Simulation summary

| Formula | Symmetry | System | Theory | Remark | Result |
|---|---|---|---|---|---|
| decomposition of surface-bound Ta(CH$_{2}$)(CH$_{3}$)$_{2}$Cl$_{2}$ to surface-bound Ta(CH$_{3}$)$_{2}$Cl$_{2}$ and CH$_{2}$ on aluminum-terminated Al$_{3}$Ta(110) | - | - | r2SCAN+rVV10//rev-vdW-DF2 | this method puts whole depositions too far uphill | ΔE$_{r}$ (each adsorbed species calculated separately) -0.48 eV |
| alpha-gallium(III) oxide | R$\bar{3}$c, #167 | Zr$_{Ga}$, q = +1, defect density 1×10²⁰ cm⁻³, without phonon-carrier scattering | PBEsol (partly with r2SCAN force constants) + T-matrix and Boltzmann transport | the same calculation in r2SCAN missed its lab check on dopants that give free carriers; the defect's scattering is probably a little low | mean phonon-defect scattering rate τ⁻¹ at a frequency of 1.5 THz 0.56 ns⁻¹; mean phonon-defect scattering rate τ⁻¹ at a frequency of 2 THz 2.2 ns⁻¹; mean phonon-defect scattering rate τ⁻¹ at a frequency of 3 THz 46 ns⁻¹; mean phonon-defect scattering rate τ⁻¹ at a frequency of 4 THz 67 ns⁻¹; mean phonon-defect scattering rate τ⁻¹ at a frequency of 6 THz 37 ns⁻¹; mean phonon-defect scattering rate τ⁻¹ at a frequency of 8 THz 92 ns⁻¹ |
| an adlayer of atomic F on Al/Co-terminated CoAl(110) | - | 0.91 nm² cell | rev-vdW-DF2 | the surface itself rearranges; at best metastable in rev-vdW-DF2 | work function of the adsorbate-covered surface at 15.4 per nm² 5.61 eV; adsorbate Bader charge, averaged over the adlayer, at 15.4 adsorbates/nm² -0.85 e |
| the reaction SiH2* → SiH* + H* on Si-terminated CoSi2(111) | - | - | optB88-vdW//rev-vdW-DF2 | the same calculation in rev-vdW-DF2 missed its lab check | E$_{TS}$ − E$_{IS}$, with the adsorbed reactant as initial state 0.92 eV |
| surface reaction BBr$_{3}$_ads → BBr$_{2}$_ads + Br_ads on single-crystal Mo(110) | - | - | harmonic transition-state theory on RPBE//rev-vdW-DF2 | the saddle is mainly another motion than the bond's breaking; a reactant or product has no intact minimum | log10 of the forward rate constant in s⁻¹ at 200 °C 11.1; log10 of the forward rate constant in s⁻¹ at 300 °C 11.3; log10 of the forward rate constant in s⁻¹ at 400 °C 11.5; log10 of the reactive sticking coefficient at 300 °C -6.1 |
| hydroxylated HfO$_{2}$ (monoclinic) ($\bar{1}$11), 2.3 terminal + 2.3 bridging OH/nm^2 | - | reaction O-HfBr3* + H2O → O-HfBr2(OH)* + HBr (co-reactant's ligand exchange; following O-H* + HfBr4 → O-HfBr3* + HBr; the grafted Hf is bonded to two O and one OH of the surface), periodic surface cell, 1.31 nm² | transition-state theory on rev-vdW-DF2//r2SCAN+rVV10 | r2SCAN+rVV10 missed its lab check on barriers; a higher saddle may lie on the way; a lower path may exist; other bonds change too; the barrier may be largely the molecule's release from another site; the products lie above the transition state | log10 of the number of barrier crossings per second per free site from the gas at 1 Torr, 400 °C 1.6; common logarithm of the rate constant in s⁻¹ for the adsorbed reactant to cross the barrier at 100 °C -7.7; common logarithm of the rate constant in s⁻¹ for the adsorbed reactant to cross the barrier at 200 °C -3.2; common logarithm of the rate constant in s⁻¹ for the adsorbed reactant to cross the barrier at 300 °C -0.3; common logarithm of the rate constant in s⁻¹ for the adsorbed reactant to cross the barrier at 400 °C 1.7 |
| amorphous indium gallium zinc oxide with an atomic ratio of In:Ga:Zn = 2:1:2 | - | O atom (neighbours Zn at 2.00 Å (which has 4 O), In at 2.05 Å (6 O), In at 2.09 Å (5 O)), quenched structure 3, no defects, broadening of 1 eV, energy axis shifted so the ZnO peak matches experiment | LAK with a full core hole on r2SCAN geometries | such values missed their lab check; a learned potential made the glass | X-ray absorption onset E$_{onset}$ at the O K edge (0.25 Mb criterion) 530.82 eV; normalized first moment of the O K-edge XAS spectrum over 528–548 eV 538.40 eV; oxygen K-edge absorption peak energy (1st of 4 peaks) 532.0 eV; energy position of oxygen K-edge XANES peak 2 of 4 533.4 eV; hν at O K-edge XAS peak 3 of 4 536.7 eV; position of the 4th of 4 absorption peaks at the O K edge 546.2 eV |
| acac adsorbed on Al/Ni-terminated NiAl(110) precovered with 12.8 Al per nm² | - | 0.94 nm² cell, acac: acetylacetonate | rev-vdW-DF2 | the surface itself rearranges | nearest surface Al distance from adsorbate C 2.02 Å; nearest surface Al distance from adsorbate O 1.86 Å; largest C-C bond length inside the adsorbate 1.51 Å; longest carbon-oxygen bond length in the adsorbate 1.63 Å |
| HNMe2 adsorbed on 4H-SiC(0001), with one OH on each top Si atom | - | molecularly adsorbed at 1.02 per nm² | RPBE-D3//r2SCAN+rVV10 | not checked against measurements; an idealized termination | binding energy to the surface (negative if bound) -0.57 eV |
| CH$_{2}$CHC(ads) → CHCHC(ads) + H(ads) on hexagonal MoSi$_{2}$(10$\bar{1}$1) (Si termination) | - | - | harmonic transition-state theory on r2SCAN+rVV10//rev-vdW-DF2 | the same calculation in rev-vdW-DF2 missed its lab check on barriers | log10 of the forward rate constant in s⁻¹ at 200 °C 7.3; log10 of the forward rate constant in s⁻¹ at 300 °C 8.3; log10 of the forward rate constant in s⁻¹ at 400 °C 9.0; log₁₀(k_−1/s⁻¹), reverse step, per site with θ = 1 for each reacting adsorbate, T = 300 °C 4.4 |
| He + Br system (two neutral atoms in free space) | - | energetically lowest electronic state obtained | scalar-relativistic r2SCAN | - | HOMO level at 1.3 Å separation -4.49 eV; HOMO level at 1.4 Å separation -5.41 eV; HOMO level at 1.5 Å separation -6.23 eV; HOMO level at 1.6 Å separation -6.93 eV; HOMO level at 1.8 Å separation -7.58 eV; HOMO level at 2 Å separation -7.62 eV |
| AlMe2(OiPr) adsorbed on α-cristobalite SiO2(101) with 4.9 single silanols per nm² | - | molecularly adsorbed at 0.61 per nm² | rev-vdW-DF2//r2SCAN+rVV10 | the same calculation in r2SCAN+rVV10 missed its lab check; counts from the monomer, though the vapour can be largely dimers | binding energy to the surface (negative if bound) -1.46 eV |
| am-Al$_{2}$O$_{3}$ with a surface OH concentration of 7.2 per nm² | - | F atom (bonded to Al of the surface) of reacted SF4 (split into F2OS (with O from the slab, with no bond to the surface), HF (with H from the slab, with no bond to the surface) and F (on Al)), at a coverage of 0.90/nm² | HSE06 ΔSCF on r2SCAN+rVV10 geometries | not checked against measurements; one small patch, and a learned potential made the glass; the surface is metastable, as it has a lower form; other products may be lower | F 1s XPS chemical shift from gas-phase SF$_{4}$ (reference averaged over its chemically distinct F atoms bonded to S) -3.95 eV |
| a-SiC:H with 42 at.% H (modeled as Si$_{40}$C$_{44}$H$_{60}$) | - | reaction Si-CH3 + H2 → Si-H + CH4 of one molecule with one Si-CH3 bond, at a representative 1.88 Å Si–C bond, with the attacked Si coordinated by 4 C, and the leaving C by 3 H and 1 Si at 106°, 108° and 120° to that bond | r2SCAN on r2SCAN+rVV10 geometries | not checked against measurements; the glass is a bond-switching model | pre-reaction complex (PRC) formation energy from the free gas molecule and the empty glass host 0.22 eV |
| solid In(acac)(Me)2 | - | P$\bar{1}$ molecular crystal with 2 formula units in the primitive unit cell | PBE0-D4//rev-vdW-DF2 | the same calculation in rev-vdW-DF2 missed its lab check on differences between like compounds; melting and decomposition are ignored; this method overstates metal-organics' vapor pressures, on average over tenfold | log10 vapour pressure (Pa) at 0 °C 0.1; log10 vapour pressure (Pa) at 25 °C 1.5; log10 vapour pressure (Pa) at 50 °C 2.7; log10 vapour pressure (Pa) at 100 °C 4.5; sublimation temperature at 1 Torr vapor pressure 311 K |
| bare TiSi$_{2}$ (C54) (001) | - | reaction HfCl4 → HfCl3* + Cl* at a full inhibitor layer of butylphosphonic acid (bound by BuPO3H2 → PC4H10O3* + H*; 3.8 per nm²), less one molecule per cell,, 1.57 nm² periodic slab, gas held at 10 Pa | transition-state theory on r2SCAN+rVV10 | not checked against measurements; an unconfirmed saddle; other bonds change too; the product can fall back, so it assumes a further step that takes 1 s; the slab has a lower form; with estimated vibrations | log10 of the net rate per site in s⁻¹ at 150 °C, ignoring competing reactions -3.9; log10 of the net rate per site in s⁻¹ at 250 °C, ignoring competing reactions -3.1; log10 of the net rate per site in s⁻¹ at 350 °C, ignoring competing reactions -2.7 |
| bare GaAs(110) | - | Zn atom (in C2H5Zn; bonded to C, and to As of the surface) of reacted ZnEt2 (split into C2H5Zn (on As) and C2H5 (on Ga)), coverage 0.74 per nm² | HSE06 ΔSCF on r2SCAN+rVV10 geometries | its lab check passed, but had no case like this; its calibration, in a metal, may not carry over; other products may be lower | Zn 2p3/2 XPS peak position on a binding-energy scale zeroed at the adsorbate-free surface's vacuum level and calibrated with one measured line 1027.40 eV |
| elementary step W(OH)* + * → WO* + H* on tetragonal WSi$_{2}$(112) with Si termination | - | - | rev-vdW-DF2 | the barrier may be too low, as DFT didn't follow the whole path | stretched O-H bond length in the TS geometry (bond breaking) 1.39 Å; rigid-slab imaginary frequency at the first-order saddle point, given as a positive number 1397 cm⁻¹; net Bader charge on the adsorbate in the activated complex 0.03 e; ΔE$_{ZPE}$‡ for the forward reaction -0.12 eV |
| indium(III) arsenide (InAs) | - | Ti$_{In}$, q = +1, defect density 1×10²⁰ cm⁻³, without phonon-carrier scattering | PBEsol (partly with r2SCAN force constants) + T-matrix and Boltzmann transport | the same calculation in r2SCAN missed its lab check on dopants that give free carriers; the defect's scattering is probably a little low; the host's gap nearly or wholly closes in this functional | κ$_{L}$ (300 K, defect IFC perturbation only) 13.3 W/(m·K) |
| Cu$_{2}$O(100) surface bearing 5.6 bridging OH groups per nm², representing the native oxide of copper | - | reaction SiMe2(NMe2)2 → SiMe2(NMe2)* + NMe2* (with further changes of bonds; SiMe2(NMe2)2 = bis(dimethylamino)dimethylsilane), 1.43 nm² periodic slab, gas held at 10 Pa | transition-state theory on optB88-vdW//r2SCAN+rVV10 | r2SCAN+rVV10 missed its lab check on sticking probabilities; other bonds change too; the saddle covers only part of the step; with estimated vibrations | log10 of the net rate per site in s⁻¹ at 150 °C, ignoring competing reactions -10.2; log10 of the net rate per site in s⁻¹ at 250 °C, ignoring competing reactions -8.8; log10 of the net rate per site in s⁻¹ at 350 °C, ignoring competing reactions -7.9; log10 of the net rate per site in s⁻¹ at 450 °C, ignoring competing reactions -7.2 |
| Al(acac)(CH3)2 adsorbed on Co(0001) | - | acac: acetylacetonate | r2SCAN+rVV10//rev-vdW-DF2 | the same calculation in rev-vdW-DF2 missed its lab check on binding energies | harmonic-oscillator adsorption free energy at 10 Pa, 200 °C 0.02 eV; harmonic-oscillator adsorption free energy at 10 Pa, 300 °C 0.35 eV; harmonic-oscillator adsorption free energy at 10 Pa, 400 °C 0.68 eV |
| bare TiN(100) surface | - | surface Ti atom (bonded to 5 N and H; 0.1 Å below the adsorbate-free surface's top heavy atom) beside intact adsorbed SiHMe3, at a coverage of 0.86/nm² | RPBE ΔSCF on r2SCAN+rVV10 geometries | its lab check passed, but had no case like this | Ti 2p3/2 BE shift from the substrate signal 0.03 eV |
| Na + In system (two neutral atoms in free space) | - | lowest electronic state found, classical scattering, repulsive part of the potential, vs. center-of-mass energy | scalar-relativistic PBE0 | not checked against measurements | elastic momentum-transfer cross section Q$_{m}$ at 100 eV 3.59 Å²; elastic momentum-transfer cross section Q$_{m}$ at 300 eV 2.15 Å²; elastic momentum-transfer cross section Q$_{m}$ at 1000 eV 1.05 Å²; elastic momentum-transfer cross section Q$_{m}$ at 3000 eV 0.496 Å² |
| hexagonal molybdenum phosphide (MoP) | P$\bar{6}$m2, #187 | freestanding 1.75 nm (0001) film, 11 atomic planes, top and bottom surfaces terminated by molybdenum | r2SCAN | - | relaxed interlayer spacing d_1,2 (layers numbered from the top) 1.392 Å; relaxed interlayer spacing d_2,3 (layers numbered from the top) 1.687 Å; relaxed interlayer spacing d_3,4 (layers numbered from the top) 1.574 Å |